1. InS3Sb (C2/m, #12), freestanding sheet, 1 layer thick: HSE06+BSE electron–hole binding energy of the lowest direct excitonic state 0.582 eV, optical gap (lowest bright exciton) 1.660 eV
2. MgPSe3 (R-3, #148), freestanding sheet, 1 layer thick: HSE06+BSE electron–hole binding energy of the lowest direct excitonic state 0.850 eV
3. O2Sn (P6322, #182): HSE06+BSE electron–hole binding energy of the lowest direct excitonic state 1.159 eV, refractive index at 589 nm including excitonic effects 1.829; vs experimental value: O2Sn (cassiterite, P42/mnm): refractive index 2.029 (single crystal, at 589 nm, mean of the principal indices); O2Sn (rutile, P42/mnm): exciton binding energy 0.033 eV (single crystal, 1.3 K, Rydberg of series n = 2 to 5, exciton absorption series)
4. Cd2O7Ta2 (C2/m, #12): HSE06+BSE electron–hole binding energy of the lowest direct excitonic state 0.650 eV, optical gap (lowest bright exciton) 4.208 eV, reflectivity at 589 nm 12.53 %, index of refraction at 589 nm 2.096
5. MgO7P2Sr (C2, #5): HSE06+BSE electron–hole binding energy of the lowest direct excitonic state 0.924 eV, optical gap (lowest bright exciton) 6.186 eV, refractive index at 589 nm including excitonic effects 1.739
6. O8Sr3V2 (R-3m, #166): HSE06+BSE electron–hole binding energy of the lowest direct excitonic state 1.978 eV, optical gap (lowest bright exciton) 3.641 eV, refractive index at 589 nm including excitonic effects 1.974
7. GeO (Imm2, #44), freestanding sheet, 2-layer: HSE06+BSE electron–hole binding energy of the lowest direct excitonic state 1.087 eV, optical gap (lowest bright exciton) 2.662 eV
8. LaO8ScV2 (I-4m2, #119): HSE06+BSE (remark: doubtful) electron–hole binding energy of the lowest direct excitonic state 0.801 eV, refractive index at 589 nm including excitonic effects 2.222
9. YNbO4 (I41/amd): HSE06+BSE electron–hole binding energy of the lowest direct excitonic state 0.795 eV, optical gap (lowest bright exciton) 5.176 eV, refractive index at 589 nm including excitonic effects 2.045
10. Se8Sn3Te (R-3m, #166), freestanding sheet, 1 layer thick: HSE06+BSE electron–hole binding energy of the lowest direct excitonic state 0.478 eV, optical gap (lowest bright exciton) 1.230 eV
11. GeHf3O8 (P2, #3): HSE06+BSE electron–hole binding energy of the lowest direct excitonic state 0.689 eV, reflectivity at 589 nm 12.76 %, index of refraction at 589 nm 2.111
12. La2O4SSc2Se (Amm2, #38): HSE06+BSE (remark: doubtful) electron–hole binding energy of the lowest direct excitonic state 0.389 eV, optical gap (lowest bright exciton) 3.025 eV, refractive index at 589 nm including excitonic effects 2.622